Computed values

| formula | symmetry | functional | directional harmonic mean hole mass ⟨1/m$_{h}$*⟩⁻¹ [m0] |
|---|---|---|---|
| BeCd5Te6 | P3m1 | TASK | 0.357 |